| compound | symmetry | functional | calculated direct gap Eg^dir [eV] |
|---|---|---|---|
| LiScZrO4 | #95 | DFT-HSE06 | 5.76 |
| Cu2AlBS4 | Pc | DFT-HSE06 | 3.48 |